Calculated properties

According to TM, ordered Hf2.5Zr0.5GaO (Amm2, orthorhombic) (remark: doubtful: it includes the strain energy of another functional's geometry) has an E_f of -1.4 eV atom⁻¹.
According to AM05, Al2MnO6Ti (R3, rhombohedral) (ε_biax = +1% in the (0001) plane, all other strains zero) (remark: not the ground state) has a largest atomic spin magnetic moment of 4.461 μB.